Crystal  Space group  Method  Result
monoclinic FeMgAc2O6  C2/m  r²SCAN+U  average Bader volume of Mg 4.3 Å3; average Bader volume of Fe 6.6 Å3; average Bader volume of Ac 19.9 Å3; average Bader volume of O 12.3 Å3
tetragonal Pt3RuLa2Si4  P-4m2  r²SCAN  average Bader volume of La 19.8 Å3; average Bader volume of Ru 19.2 Å3; average Bader volume of Pt 23.5 Å3; average Bader volume of Si 12.6 Å3
monoclinic C14H14O4  P21  r²SCAN+rVV10  average Bader volume of C 8.8 Å3; average Bader volume of H 6.3 Å3; average Bader volume of O 15.8 Å3
rhombohedral BP  R-3m  r²SCAN  average Bader volume of B 6.4 Å3; average Bader volume of P 17.1 Å3